According to r2SCAN+rVV10+SOC, tetragonal SnCd$_4$Se$_5$ (space group I$\bar{4}$) (+2% (001) biaxial strain) has a ΔE vs. the undeformed cell of 1.966 meV/atom and an average in-plane stress (σ$_{xx}$ + σ$_{yy}$)/2 (tensile > 0) of 0.511 GPa. At the HSE06+D3(BJ) level, trigonal Pt$_4$Se$_3$S$_5$ (space group P3m1) (remark: doubtful: it relaxed to a cell whose proportions differ from the given one's by over 8%) shows a computed E$_g$ of 0.09 eV.